Simulation summary

Ti2AgAl (I4/mmm) by DFT (PBEsol) -> magnetic moment per atom 0.2 μB/atom
AgIr (P4/mmm, #123) by DFT-LDA -> magnetic moment per atom 0.0 μB/atom
AgCNi3 (Pm-3m, #221), lattice fixed to that of MgCNi3 by r2SCAN meta-GGA -> magnetic moment per atom 0.2 μB/atom
AlCo2Ag (P4/mmm, #123) by DFT (PBE) -> magnetic moment per atom 0.5 μB/atom
MoCu2Al (F-43m, #216) by DFT-LDA -> magnetic moment per atom 0.0 μB/atom
NiMo (Pm-3m), on the lattice of WMo by DFT (PBEsol) -> magnetic moment per atom 0.0 μB/atom
HfNi2Sn (Fm-3m, #225), lattice fixed to that of TiNi2Sn by DFT-LDA -> magnetic moment per atom 0.0 μB/atom
TiCl2 (Fm-3m, #225) by revPBE -> magnetic moment per atom 0.7 μB/atom
NiAs (P63/mmc, #194), lattice fixed to that of NiSb by r2SCAN meta-GGA -> magnetic moment per atom 0.0 μB/atom
TiIrCoAl (P4mm, #99) by DFT (PBEsol) (remark: doubtful) -> magnetic moment per atom 0.2 μB/atom
CrPb2 (P6222, #180) by DFT-LDA -> magnetic moment per atom 1.3 μB/atom
VAlN2 (P-4m2, #115) by r2SCAN meta-GGA -> magnetic moment per atom 0.5 μB/atom